monoclinic HfO2 [P21/c], N on O's site next to interstitial Cu, charge +1, spin 1/2, on the O site with 3 Hf at a mean 2.08 Å, about C1 symmetry, nucleus: Hf with 6 O at 2.05 to 2.25 Å, 1 N at 2.10 Å and 1 Cu at 2.52 Å, 2.52 Å from the atom with the most spin by PBEsol on HSE06 geometries -> Voronoi spin population of the atom 0.004 electrons